DFT results

Crystal  System  Theory  Remark  C_Q(²H) [MHz]  EFG asymmetry parameter η
amorphous InGaZnO4 of low density (5.53 g/cm³)  H atom (neighbours Ga at 1.63 Å (which has 3 O), Zn at 1.73 Å (2 O); nearest O at 2.49 and 2.73 Å) at an O vacancy holding two H (charge 0; as two H on metals; the missing O was bonded to 1 Ga and 2 Zn; nearest metals Zn at 1.7 Å, Ga at 2.2 Å, Zn at 2.6 Å, Zn at 3.3 Å and Ga at 3.7 Å)  LAK on r2SCAN geometries  such values missed their lab check, which had only other elements; a learned potential made the glass; includes a lasting rearrangement of the glass  0.082  0.26